First-principles data

At the r2SCAN level, a carbon dopant on a boron site in W2FeB2 (space group P4/mbm) (substituted fraction x = 1/12) shows a lattice constant a of 5.746 Å, a lattice constant c of 3.150 Å, a mean distance from the doped site to its nearest neighbour of 1.779 Å and a change in volume per atom of -0.442 %. At the vdW-DF-C09 level, Ti4BiSb3 (space group R3) shows a density of states within about 0.4 eV of the Fermi level of 0.655 states/eV per atom.